PET-OMat-S (machine-learned potential) gives TiTaMo2 (P4mm) a C44 of 52.35 GPa, a ν_VRH of 0.362, a vL (polycrystal) of 4.983 km s⁻¹, an aggregate shear-wave velocity VS of 2.319 km s⁻¹ and a ΘD (elastic) of 305.4 K.

MACE-MPA-0 (machine-learned potential) predicts that YPt2Al (P63/mmc, no. 194) has a C44 of 55.27 GPa, a ν_VRH of 0.304, a vL (polycrystal) of 4.136 km s⁻¹, an aggregate shear-wave velocity VS of 2.194 km s⁻¹ and a ΘD (elastic) of 272.9 K.

GGA-PBEsol predicts that Ga2GeSe (I-42d, no. 122) has a C44 of 39.86 GPa, a ν_VRH of 0.273, a vL (polycrystal) of 4.460 km s⁻¹, an aggregate shear-wave velocity VS of 2.491 km s⁻¹ and a ΘD (elastic) of 286.8 K.

MACE-MPA-0 (machine-learned potential) gives YNbSn (P4/nmm) (remark: doubtful: the cell is unstable against strain in DFT) a C44 of 47.15 GPa and a ν_VRH of 0.300.

MACE-MPA-0 (machine-learned potential) gives Dy3PdIn5 (P-62m, no. 189) a C44 of 49.39 GPa, a maximum phonon frequency at Γ (simulation cell) of 145.5 cm^-1, a ν_VRH of 0.264, a vL (polycrystal) of 3.482 km s⁻¹, an aggregate shear-wave velocity VS of 1.973 km s⁻¹ and a ΘD (elastic) of 224.7 K.

PET-OMat-S (machine-learned potential) predicts that FeCoNi3 (R3m) has a C44 of 78.83 GPa, a ν_VRH of 0.281, a vL (polycrystal) of 5.747 km s⁻¹, an aggregate shear-wave velocity VS of 3.174 km s⁻¹ and a ΘD (elastic) of 474.2 K.

MACE-MPA-0 (machine-learned potential) gives ScMn2Ga4 (I4/mmm, no. 139) a C44 of 44.65 GPa, a ν_VRH of 0.215, a vL (polycrystal) of 4.814 km s⁻¹, an aggregate shear-wave velocity VS of 2.902 km s⁻¹ and a ΘD (elastic) of 383.9 K.

GGA-PBEsol gives RuZn2Si (P63/mmc, no. 194) a C44 of 62.93 GPa, a ν_VRH of 0.342, a vL (polycrystal) of 5.455 km s⁻¹, an aggregate shear-wave velocity VS of 2.673 km s⁻¹ and a ΘD (elastic) of 367.4 K.